Simulation summary

r2SCAN predicts that rock-salt PbSe (Fm-3m) has an electron-phonon coupling λ with 0.05 holes per atom in r2SCAN of 0.42, a logarithmic mean energy of the phonons that couple with 0.05 holes per atom in r2SCAN of 8.7 meV, a superconducting temperature by anisotropic theory with 0.05 holes per atom in r2SCAN of 0.6 K and a superconducting temperature with 0.05 holes per atom in r2SCAN of 0.5 K. r2SCAN gives tetragonal CuGa2AsSe2 (I-4m2) an electron-phonon coupling λ with 0.05 holes per atom in r2SCAN of 0.173, a logarithmic mean energy of the phonons that couple with 0.05 holes per atom in r2SCAN of 10.1 meV, a superconducting temperature by anisotropic theory with 0.05 holes per atom in r2SCAN of 0.0 K and a superconducting temperature with 0.05 holes per atom in r2SCAN of 0.0 K. r2SCAN gives rhombohedral Ge8Te7Se (R3m) an electron-phonon coupling λ with 0.05 holes per atom in r2SCAN of 0.332, a logarithmic mean energy of the phonons that couple with 0.05 holes per atom in r2SCAN of 8.7 meV, a superconducting temperature by anisotropic theory with 0.05 holes per atom in r2SCAN of 0.1 K and a superconducting temperature with 0.05 holes per atom in r2SCAN of 0.1 K. r2SCAN predicts that rhombohedral InGaAsP (R3m) has an electron-phonon coupling λ with 0.05 holes per atom in r2SCAN of 0.235, a logarithmic mean energy of the phonons that couple with 0.05 holes per atom in r2SCAN of 11.7 meV, a superconducting temperature by anisotropic theory with 0.05 holes per atom in r2SCAN of 0.0 K and a superconducting temperature with 0.05 holes per atom in r2SCAN of 0.0 K. r2SCAN predicts that Mg2Al2Se5 (P-3m1) has an electron-phonon coupling λ with 0.05 holes per atom in r2SCAN of 0.35, a logarithmic mean energy of the phonons that couple with 0.05 holes per atom in r2SCAN of 12.3 meV, a superconducting temperature by anisotropic theory with 0.05 holes per atom in r2SCAN of 0.2 K and a superconducting temperature with 0.05 holes per atom in r2SCAN of 0.2 K. r2SCAN gives K2PdAs2 (Cmcm) an electron-phonon coupling λ with 0.05 holes per atom in r2SCAN of 0.40, a logarithmic mean energy of the phonons that couple with 0.05 holes per atom in r2SCAN of 6.6 meV, a superconducting temperature by anisotropic theory with 0.05 holes per atom in r2SCAN of 0.5 K and a superconducting temperature with 0.05 holes per atom in r2SCAN of 0.3 K. r2SCAN gives trigonal Mg2In2Se5 (P-3m1) an electron-phonon coupling λ with 0.05 holes per atom in r2SCAN of 0.401, a logarithmic mean energy of the phonons that couple with 0.05 holes per atom in r2SCAN of 9.2 meV, a superconducting temperature by anisotropic theory with 0.05 holes per atom in r2SCAN of 0.3 K and a superconducting temperature with 0.05 holes per atom in r2SCAN of 0.3 K. r2SCAN gives monoclinic Ag2HgGeTe3Se (Cm) an electron-phonon coupling λ with 0.05 holes per atom in r2SCAN of 0.404, a logarithmic mean energy of the phonons that couple with 0.05 holes per atom in r2SCAN of 4.6 meV, a superconducting temperature by anisotropic theory with 0.05 holes per atom in r2SCAN of 0.2 K and a superconducting temperature with 0.05 holes per atom in r2SCAN of 0.2 K. r2SCAN predicts that stannite Cu2CdSnS4 has an electron-phonon coupling λ with 0.05 holes per atom in r2SCAN of 0.101, a logarithmic mean energy of the phonons that couple with 0.05 holes per atom in r2SCAN of 12.1 meV, a superconducting temperature by anisotropic theory with 0.05 holes per atom in r2SCAN of 0.0 K and a superconducting temperature with 0.05 holes per atom in r2SCAN of 0.0 K. r2SCAN gives monoclinic Ca5As4P4 (C2/m) an electron-phonon coupling λ with 0.05 holes per atom in r2SCAN of 0.551, a logarithmic mean energy of the phonons that couple with 0.05 holes per atom in r2SCAN of 18.5 meV, a superconducting temperature by anisotropic theory with 0.05 holes per atom in r2SCAN of 3.7 K and a superconducting temperature with 0.05 holes per atom in r2SCAN of 3.3 K. r2SCAN predicts that orthorhombic CdSiAsP (I212121) has an electron-phonon coupling λ with 0.05 holes per atom in r2SCAN of 0.359, a logarithmic mean energy of the phonons that couple with 0.05 holes per atom in r2SCAN of 17.6 meV, a superconducting temperature by anisotropic theory with 0.05 holes per atom in r2SCAN of 0.4 K and a superconducting temperature with 0.05 holes per atom in r2SCAN of 0.3 K. r2SCAN predicts that chalcopyrite LiAlTe2 has an electron-phonon coupling λ with 0.05 holes per atom in r2SCAN of 0.469, a logarithmic mean energy of the phonons that couple with 0.05 holes per atom in r2SCAN of 10.2 meV, a superconducting temperature by anisotropic theory with 0.05 holes per atom in r2SCAN of 0.8 K and a superconducting temperature with 0.05 holes per atom in r2SCAN of 0.8 K.